* YScSb (100) [#129], 4.3 Å slab: DFT-HSE06 (remark: doubtful: it includes the strain energy of another functional's geometry) surface energy 1.2 J/m2
* Be2HgZnTe4 [P3m1], (11-20) surface, 10.4 Å film: HISS (remark: doubtful: it includes the strain energy of another functional's geometry) surface energy 0.2 J/m2
* FrLuS2 (11-20) [#194], 4.0 Å slab: DFT-r2SCAN surface energy 0.3 J/m2
* La4Sc (101) [#139], 3.6 Å slab: DFT-r2SCAN surface energy 1.0 J/m2
* CoGa2 (001) [#63], 12.1 Å slab: DFT-r2SCAN surface energy 1.5 J/m2
* CrB-type ScSi [Cmcm], (100) surface, 9.9 Å film: PET-MAD-S 1.6 (machine-learned potential) surface energy 1.9 J/m2
* Ta5Mo4Ni (110) [#123], 9.0 Å slab: vdW-DF2 (remark: doubtful: it includes the strain energy of another functional's geometry) surface energy 2.2 J/m2
* Ir5CuAl4 [P4/mmm], (110) surface, 6.3 Å film: r2SCAN+rVV10 (remark: doubtful: it includes the strain energy of another functional's geometry) surface energy 2.7 J/m2